We ran r2SCAN on HSE06 geometries on F on O's site next to F on O's site in monoclinic ZrO2 [P21/c] (charge +1, spin 1/2, on the O site with 3 Zr at a mean 2.09 Å and the O site with 3 Zr at a mean 2.09 Å, about C1 symmetry, nucleus: Zr with 5 O at 2.11 to 2.20 Å and 2 F at 2.21 Å, with the most spin) (remark: not checked against measurements) and found that its ⁹¹Zr quadrupole coupling constant CQ is -35.3 MHz.